DFT results

Q: What does r2SCAN meta-GGA give for Ca₃PtZn₈ (R3̄m)?
A: The unscreened plasma energy of the conduction electrons is 4.71 eV, the energy of the lowest plasmon mode is 11.61 eV, the localized surface plasmon resonance quality factor −ε1/ε2 at 633 nm is 0.50, the solar absorptance of an opaque sample is 28 %, the VLT (10 nm film) is 24 % and the bandwidth of hyperbolic dispersion is 0.00 eV.